1. Im-3m Mo(110) on F-43m GaAs(110): r2SCAN+rVV10 shortest nearest-neighbour distance across the interface 2.48 Å, dipole potential step across the interface 0.167 eV
2. film of cubic Pd(100) on cubic C(100): r2SCAN+rVV10 with HSE06 band edges (remark: this method failed a lab check: a barrier's change between two metals on one substrate) Φ_Bn 4.27 eV, Φ_Bp 1.03 eV [experiment: Pd on C (diamond): Schottky barrier for holes -0.27 eV (hydrogen-terminated surface)]